DFT results

Task: estimate the hybrid DFT (HSE06) result for Na8Mn4O11 in P1.
Answer: computed band gap 3.03 eV

Q: What does r²SCAN+rVV10 give for ZrNb2Te6 in C2/m?
A: The Te 5p orbital occupancy per atom is 4.2 and the mean energy of the filled tellurium 5p states measured from the Fermi level is -2.88 eV.